- monoclinic Al6Mo2Ti7Sc (C2): PBEsol volume 16 Å³ per atom
- Ir2Ni3Cu3Al8 (P4mm), Li substituting for Cu (next to 8 Al, 1 Cu and 5 Ir), 1 in 6: PET-MAD-S 1.6 (machine-learned potential) substitution energy -0.4 eV
- hexagonal Mo5Ta2C3N4 (P-6m2): PBEsol formation energy -0.5 eV per atom
- hexagonal Pb3CoZr5 (P63/mcm): r2SCAN lattice constant a 8.787 Å, lattice constant c 5.861 Å
- orthorhombic CuRuO4 (Pnc2), neutral Cu-on-Ru antisite (CuRu), simulation box of 24 atoms: r2SCAN density of states within about 0.4 eV of the Fermi level 0.597 states/eV per atom
- orthorhombic Cd3SSeTe (Imm2): GLLB-SC theoretical band gap 1.3 eV
- Cu2Ti3O8 (C2/m), neutral Ti vacancy (site 1 of 2), 26-atom cell, from the pure elements: HSE06 (remark: not the ground state; doubtful: it includes the strain energy of another functional's geometry) formation energy 15.4 eV
- triclinic CoBaP2O7 (P-1), Ge-for-P substitution (GeP) (site 1 of 2), on 1 of 12 sublattice sites: WC theoretical gap between filled and empty levels 0.027 eV
- hexagonal AlY6Sb2 (P-62m), (10-10)-oriented surface, thickness t = 7.1 Å: r2SCAN density of states within about 0.2 eV of the Fermi level 1.158 states/eV per atom
- trigonal ordered SnS0.8Se1.2 (P3m1), Sb-for-Sn substitution (SbSn) (site 4 of 5), on 1 of 15 sublattice sites: LDA (remark: doubtful: it includes the strain energy of another functional's geometry) substitution energy 0.8 eV
- orthorhombic CuCaO2 (Cmcm), (001)-oriented surface, thickness t = 5.7 Å: HSE06 work function 3.7 eV
- tetragonal SnNi2BaSb (P4/nmm): PBEsol density of states within about 0.4 eV of the Fermi level 0.692 states/eV per atom